| Compound | Symmetry | Case | Functional | Elastic constant C13 [GPa] | Elastic constant C33 [GPa] | Elastic constant C44 [GPa] | Poisson's ratio (Hill average) | Longitudinal speed of sound in a polycrystal [km/s] | Transverse speed of sound in a polycrystal [km/s] |
|---|---|---|---|---|---|---|---|---|---|
| CTi2 | P-3m1 | on the lattice of CV2 | DFT (PBEsol) | 166.4 | 406.4 | 65.31 | 0.335 | 8.637 | 4.300 |